Computed values

| Formula | Case | Theory | Remark | Bader atomic charge Q of the attacked boron centre [e] | QTAIM charge of the leaving C atom [e] | Bader charge on the O atom of the molecule [e] | Atoms-in-molecules (AIM) net charge of the transferred hydrogen [e] |
|---|---|---|---|---|---|---|---|
| amorphous SiBCN with 8 at.% H (Si28B24N54C8H10 model) | reaction B-C + CH3OH → B-OCH3 + H-C of one molecule with one B-C bond, at one 1.6 Å bond picked as typical, with the attacked B bonded to 2 N and 1 C, and the leaving C to 4 B at angles of 108°, 118° and 119° to the bond, at the transition state | r²SCAN+rVV10 | the glass is a bond-switching model | 2.23 | -2.29 | -1.25 | 0.42 |